SCAN gives a neutral zirconium vacancy in cubic Zr4Co7Si6 (zirconium cobalt silicide) in Im-3m (supercell size: 34 atoms, reference: pure elements) (remark: doubtful: it includes the strain energy of another functional's geometry) a formation energy of 4.27 eV.